1. Ru5Rh3 (space group Amm2): HSEsol density of states within about 0.2 eV of the Fermi energy 0.728 states/eV per atom
2. GeSc₂Se₄ (space group R3m): LDA density of states within about 0.2 eV of the Fermi energy 0.208 states/eV per atom
3. MoSi2-type Zr₂Pd: PBEsol density of states within about 0.2 eV of the Fermi energy 0.672 states/eV per atom, ⟨v_F⟩ 4.270 10⁵ m/s, Drude plasma energy ħω_p averaged over directions 4.598 eV, free-carrier plasma energy in the ab plane 4.686 eV, ω_p ∥ c 4.416 eV, mean ρ_0 × λ over crystal directions 12.61 10⁻¹⁶ Ω m²
4. PdAu₂Zn (space group P4mm): r2SCAN density of states within about 0.2 eV of the Fermi energy 0.284 states/eV per atom, ⟨v_F⟩ 9.855 10⁵ m/s, Drude plasma energy ħω_p averaged over directions 7.311 eV, free-carrier plasma energy in the ab plane 7.051 eV, ω_p ∥ c 7.807 eV, mean ρ_0 × λ over crystal directions 10.28 10⁻¹⁶ Ω m²
5. Ba₂InO₄ (space group I4/mmm): AM05 density of states within about 0.2 eV of the Fermi energy 1.381 states/eV per atom
6. ordered Zr₀.₅Ti₀.₅C (space group Pmmn): WC density of states within about 0.2 eV of the Fermi energy 0.155 states/eV per atom
7. Ti₄Pt (space group R3̄m), with the lattice vectors of V₄Pt: HSE06 density of states within about 0.2 eV of the Fermi energy 0.779 states/eV per atom
8. TiTaNbRu₃ (space group P4mm): HSE12 density of states within about 0.2 eV of the Fermi energy 0.508 states/eV per atom
9. Sc2GeTe4 (space group R-3m): LDA density of states within about 0.2 eV of the Fermi energy 0.993 states/eV per atom
10. Al₂Zr₂Zn (space group I4/mmm): LDA density of states within about 0.2 eV of the Fermi energy 0.788 states/eV per atom
11. VRu₂Si (space group Fm3̄m), at a pressure of 7.5 GPa: LAK (remark: not the ground state) density of states within about 0.2 eV of the Fermi energy 0.529 states/eV per atom, ⟨v_F⟩ 2.200 10⁵ m/s, spin polarization P close to the Fermi level 99.64 %, maximum local spin moment 1.046 μ_B
12. LaPt₂Ge₂ (space group I4/mmm): r2SCAN density of states within about 0.2 eV of the Fermi energy 0.566 states/eV per atom, Drude plasma energy ħω_p averaged over directions 4.877 eV, free-carrier plasma energy in the ab plane 4.574 eV, ω_p ∥ c 5.433 eV, mean ρ_0 × λ over crystal directions 13.71 10⁻¹⁶ Ω m², (ρλ)_ab 14.77 10⁻¹⁶ Ω m²
13. Mo₂GeN (space group P6₃/mmc): r²SCAN+rVV10 density of states within about 0.2 eV of the Fermi energy 1.059 states/eV per atom
14. B1 InP: SG4 density of states within about 0.2 eV of the Fermi energy 0.519 states/eV per atom, ⟨v_F⟩ 7.493 10⁵ m/s
15. Ti2VSi6 (space group C222): HSE06 density of states within about 0.2 eV of the Fermi energy 0.254 states/eV per atom
16. ScCdPd₄ (space group F4̄3m): mBEEF density of states within about 0.2 eV of the Fermi energy 0.386 states/eV per atom
17. CuGaAl (space group F4̄3m): TPSS density of states within about 0.2 eV of the Fermi energy 0.281 states/eV per atom, ⟨v_F⟩ 11.82 10⁵ m/s
18. Ba₂Au₃Ga (space group Pmm2): PBEsol density of states within about 0.2 eV of the Fermi energy 0.546 states/eV per atom
19. ZnPd5As (space group P4/mmm): r2SCAN density of states within about 0.2 eV of the Fermi energy 0.361 states/eV per atom
20. antiperovskite Mn3HgN (space group Pm-3m): HSE06 (remark: not the ground state) density of states within about 0.2 eV of the Fermi energy 0.098 states/eV per atom, spin polarization P close to the Fermi level 15.84 %, maximum local spin moment 3.952 μ_B
21. In2SbTe (space group P4/mmm): PBEsol density of states within about 0.2 eV of the Fermi energy 0.344 states/eV per atom, ⟨v_F⟩ 9.721 10⁵ m/s, Drude plasma energy ħω_p averaged over directions 6.094 eV, free-carrier plasma energy in the ab plane 6.176 eV, ω_p ∥ c 5.926 eV, mean ρ_0 × λ over crystal directions 14.88 10⁻¹⁶ Ω m²
22. MgMoIr₂ (space group P4/mmm): v2-sregTM density of states within about 0.2 eV of the Fermi energy 0.584 states/eV per atom, ⟨v_F⟩ 5.727 10⁵ m/s
23. HfTa2W3 (space group P-3m1): r²SCAN+SOC density of states within about 0.2 eV of the Fermi energy 0.982 states/eV per atom
24. Fe₂Co₃ (space group I4/mmm): HSE06 density of states within about 0.2 eV of the Fermi energy 0.219 states/eV per atom, spin polarization P close to the Fermi level 0.24 %, maximum local spin moment 3.202 μ_B